Computed values

Formula, System, Method, Remark, Quadrupole coupling C_Q of ¹⁷O [MHz]
amorphous InGaZnO4 quenched at 3 K/ps, "O atom (bonded to 1 In and 3 Zn at 1.98 to 2.14 Å), melt-quench model no. 1, without defects", HSE06 on r2SCAN geometries, such values missed their lab check; a learned potential made the glass, -1.54